Calculated properties

1. substitutional Ta on the Ti site at the coherent C54 TiSi₂(001)/O-terminated α-quartz SiO₂(0001) interface, area per solute 0.59 nm², commensurate at 1:1 surface cells, twist angle of 0.1°, in-plane strains of -2.9% and -3.4% in SiO₂, lattice axes labelled a < b < c: DFT-r2SCAN (remark: not checked against measurements; an idealized interface, with no sites tried inside the SiO2; the host has moments that may be an artifact; the conductor would break within itself first; the fracture surfaces are metastable; the bare oxygen-rich face may have a lower form) free-surface segregation energy (substitutional, bulk TiSi₂ reference, solute on the TiSi₂ fracture face, negative = binding) 0.11 eV